The Cl_S defect (next to 6 Ca) in Ca2MgS3 [P-3m1, #164] (1 in every 12 substituted) was studied in HSE06 (remark: doubtful), where its total spin moment per cell equals 0.500 μ_B and its largest local spin magnetic moment μ_spin equals 0.022 μ_B. The (001) surface of K2NbCl2Br4 [C2/m] (11.8 Å film) was studied in r2SCAN, where its surface energy equals 0.09 J m-2.